First-principles data

| compound | case | functional | ZPVE [kJ mol⁻¹] | coordination number of copper |
|---|---|---|---|---|
| aqueous [Cu(C6H4N3)2]⁻ | linear, singlet, ligand bound by 2 ring N; ligand, in any protonation state: benzotriazole | B3LYP-D4/C-PCM with no outer waters | 499.7 | 2 |